Simulation summary

We ran HSE06 on a V_O–N pair near the Al₂O₃/Al₀.₂₅Ga₀.₇₅N(0001) heterointerface (Al₂O₃/Al₀.₂₅Ga₀.₇₅N interface #2 (N-polar, (0001̄)), 1.1 Å on the amorphous Al₂O₃ side) (remark: one site in one model; this method missed its lab check) and found that its transition level above valence band of Al0.25Ga0.75N (+1/0) is 0.94 eV and its transition level above valence band of Al0.25Ga0.75N (0/-1) is 2.15 eV.

We ran HISS on the Ga_Si substitutional defect near the Si₃N₄/Al₀.₂₅Ga₀.₇₅N interface, polar-face model (within amorphous Si₃N₄, 1.9 Å from interface 1 (Al₀.₂₅Ga₀.₇₅N (0001), metal face, against Si₃N₄), 4 N neighbours at the site) (remark: one site in one model; a metastable level in HSE06; includes a wider rearrangement of the stack; involves a charge at which the stack's own anions bond to each other; the defect moves or rebonds away from this site; the same calculation in HSE06 missed its lab check) and found that its transition level above valence band of Al0.25Ga0.75N (+1/0) is 2.55 eV.

When interstitial O near the interface of SiO2 on the polar faces of Al0.25Ga0.75N (5.7 Å into the amorphous SiO2 from interface 2, the N face, (000-1), of Al0.25Ga0.75N against SiO2, bonded to 1 O + 1 Si at charge +1, bonded to 1 Ga + 1 Si at charge -2) is calculated with TASK (remark: one site in one model; includes a wider rearrangement of the stack; the defect moves or rebonds away from this site; not converged with the cell's size; its depth differs with its charge; the same calculation in HSE06 missed its lab check), the transition level above valence band of Al0.25Ga0.75N (0/-2) is 1.77 eV.